First-principles data

Au6In5Bi [R32] (+3% uniaxial strain along [1-100]) was studied in GGA-PBEsol, where its density of electronic states g(E) within roughly 0.4 eV on either side of the Fermi level equals 0.372 states/eV per atom, its energy difference ΔE with respect to the unstrained lattice equals 2.327 meV/atom and its σ (uniaxial, tension positive) equals 1.321 GPa.
C₈H₁₀ [Pbca] was studied in LDA (remark: without LO-TO splitting), where its highest-frequency Γ mode without LO–TO splitting equals 3350 cm^-1.
Within r²SCAN, BiAg₃O₄ [P-43m] is found to have a V/N of 17.3 A^3/atom.
Within rVV10, C6H18N8O6Te2 [P-1] (remark: doubtful: two programs disagree under rVV10) is found to have a V/N of 9.9 A^3/atom.
Nb₂Zr₃C₄ [C2/m] was studied in r²SCAN, where its mean radius of the first coordination shell around the zirconium site equals 2.342 Å.
Within r²SCAN+rVV10, SbICl₆ [P-42₁m] is found to have an average electron effective mass of 3.28 m0.
Within HSE, AuFe₂Ta₃ [P4/mmm] is found to have a calculated E_gap of 0.00 eV.
Within BEEF-vdW, ordered Cd₀.₄Mg₀.₆S₀.₆Se₀.₄ [Imm2] (-1.6% biaxial strain in the (010) plane) is found to have a calculated smallest direct gap of 1.902 eV.